Simulation summary

Calculations on the reaction O-BEt2* + O3 → O-BEt(OOOEt)* (oxidant's insertion; following O-H* + BEt3 → O-BEt2* + C2H6; the grafted B is bonded to one O of the surface) on α-cristobalite SiO2(101) with 4.9 single silanols per nm² (1.63 nm² cell) with r2SCAN+rVV10 (remark: a state may be no true minimum; an electron probably moves on adsorption; the surface has already gained unpaired spins) yield a ΔE_ZPE of adsorption, prior to reaction of -0.01 eV.